First-principles data

Crystal & Case & Method & Remark & Change in energy once the other metal atoms can change sites [eV] \\
\hline
CuBr(110) & vacancy left by removing a top Cu atom (originally bonded to 3 Br) and 1 Br, 1.78 nm² cell & RPBE//r2SCAN+rVV10 & not checked against measurements; the whole slab distorted, so it may not be the real surface & -0.15 \\